Simulation summary

According to HSE06 (partly with r2SCAN force constants) + T-matrix and Boltzmann transport, La on In's site in wurtzite InN (P63mc) (neutral, 1e20 defects/cm³) (remark: the same calculation in r2SCAN missed its lab check) has an average phonon-defect relaxation rate 1/τ at 0.5 THz, force-constant change only of 0.038 ns⁻¹, an average phonon-defect relaxation rate 1/τ at 1 THz, force-constant change only of 0.64 ns⁻¹, an average phonon-defect relaxation rate 1/τ at 1.5 THz, force-constant change only of 3.9 ns⁻¹, an average phonon-defect relaxation rate 1/τ at 2 THz, force-constant change only of 23 ns⁻¹, an average phonon-defect relaxation rate 1/τ at 3 THz, force-constant change only of 34 ns⁻¹ and an average phonon-defect relaxation rate 1/τ at 4 THz, force-constant change only of 12 ns⁻¹.
According to r2SCAN + T-matrix and Boltzmann transport, N incorporated on the Sb sublattice (NSb) in zincblende aluminum antimonide (charge -1, 1 unpaired electron, no free-carrier scattering, 1e20 defects/cm³) (remark: this method missed its lab check on dopants that give free carriers; the defect's scattering is probably a little low; leaves out scattering by the defect's spin or reorientation) has an average phonon-defect relaxation rate 1/τ at 0.5 THz, force-constant change only of 0.098 ns⁻¹, an average phonon-defect relaxation rate 1/τ at 1 THz, force-constant change only of 2.3 ns⁻¹, an average phonon-defect relaxation rate 1/τ at 1.5 THz, force-constant change only of 13 ns⁻¹, an average phonon-defect relaxation rate 1/τ at 2 THz, force-constant change only of 38 ns⁻¹ and an average phonon-defect relaxation rate 1/τ at 3 THz, force-constant change only of 55 ns⁻¹.
According to PBEsol (partly with r2SCAN force constants) + T-matrix and Boltzmann transport, As incorporated on the In sublattice (AsIn) in zincblende indium phosphide (#216) (charge +1, 1 unpaired electron, no free-carrier scattering, 1e20 defects/cm³) (remark: the same calculation in r2SCAN missed its lab check on dopants that give free carriers; the defect's scattering is probably a little low; leaves out scattering by the defect's spin or reorientation; from a small supercell, whose images affect the defect strongly) has an average phonon-defect relaxation rate 1/τ at 0.5 THz, force-constant change only of 0.16 ns⁻¹, an average phonon-defect relaxation rate 1/τ at 1 THz, force-constant change only of 4.4 ns⁻¹, an average phonon-defect relaxation rate 1/τ at 1.5 THz, force-constant change only of 52 ns⁻¹, an average phonon-defect relaxation rate 1/τ at 2 THz, force-constant change only of 39 ns⁻¹ and an average phonon-defect relaxation rate 1/τ at 3 THz, force-constant change only of 10 ns⁻¹.
According to PBEsol (partly with r2SCAN force constants) + T-matrix and Boltzmann transport, Sr incorporated on the Ga sublattice (SrGa) in monoclinic gallium oxide (octahedral Ga site, charge -1, no free-carrier scattering, 1e20 defects/cm³) (remark: the same calculation in r2SCAN missed its lab check on dopants that give free carriers; the defect's scattering is probably a little low) has an average phonon-defect relaxation rate 1/τ at 1.5 THz, force-constant change only of 7.6 ns⁻¹, an average phonon-defect relaxation rate 1/τ at 2 THz, force-constant change only of 88 ns⁻¹, an average phonon-defect relaxation rate 1/τ at 3 THz, force-constant change only of 77 ns⁻¹, an average phonon-defect relaxation rate 1/τ at 4 THz, force-constant change only of 85 ns⁻¹ and an average phonon-defect relaxation rate 1/τ at 6 THz, force-constant change only of 67 ns⁻¹.
According to PBEsol (partly with r2SCAN force constants) + T-matrix and Boltzmann transport, a Ni interstitial (Ni_{i}) in w-aluminum nitride (charge +1, 1 unpaired electron, no free-carrier scattering, 1e20 defects/cm³) (remark: the same calculation in r2SCAN missed its lab check on dopants that give free carriers; the defect's scattering is probably a little low; leaves out scattering by the defect's spin or reorientation; sensitive to a small gap between the defect's levels) has an average phonon-defect relaxation rate 1/τ at 2 THz, force-constant change only of 2.3 ns⁻¹, an average phonon-defect relaxation rate 1/τ at 3 THz, force-constant change only of 22 ns⁻¹, an average phonon-defect relaxation rate 1/τ at 4 THz, force-constant change only of 140 ns⁻¹, an average phonon-defect relaxation rate 1/τ at 6 THz, force-constant change only of 110 ns⁻¹, an average phonon-defect relaxation rate 1/τ at 8 THz, force-constant change only of 120 ns⁻¹ and an average phonon-defect relaxation rate 1/τ at 12 THz, force-constant change only of 170 ns⁻¹.
At the HSE06 (partly with r2SCAN force constants) + T-matrix and Boltzmann transport level, C incorporated on the O sublattice (CO) in zincite (zinc oxide) (charge +3, 1 unpaired electron, C relaxed off the site, like an interstitial beside a vacancy, no free-carrier scattering, 1e20 defects/cm³) (remark: the same calculation in r2SCAN missed its lab check on dopants that give free carriers; the defect's scattering is probably a little low; leaves out scattering by the defect's spin or reorientation; the longest shear waves are probably too slow; rough, as an atom is too loosely held to be harmonic) shows an average phonon-defect relaxation rate 1/τ at 0.5 THz, force-constant change only of 110 ns⁻¹ and an average phonon-defect relaxation rate 1/τ at 1 THz, force-constant change only of 38 ns⁻¹.
According to r2SCAN + T-matrix and Boltzmann transport, an Au interstitial (Au_{i}) in zincblende GeSi (ordered model, charge +1, no free-carrier scattering, 1e20 defects/cm³) (remark: this method missed its lab check on dopants that give free carriers; the real, disordered material conducts heat much less well; rough, as an atom is too loosely held to be harmonic) has an average phonon-defect relaxation rate 1/τ at 0.5 THz, force-constant change only of 0.012 ns⁻¹, an average phonon-defect relaxation rate 1/τ at 1 THz, force-constant change only of 0.22 ns⁻¹, an average phonon-defect relaxation rate 1/τ at 1.5 THz, force-constant change only of 1.6 ns⁻¹, an average phonon-defect relaxation rate 1/τ at 2 THz, force-constant change only of 17 ns⁻¹, an average phonon-defect relaxation rate 1/τ at 3 THz, force-constant change only of 87 ns⁻¹ and an average phonon-defect relaxation rate 1/τ at 4 THz, force-constant change only of 94 ns⁻¹.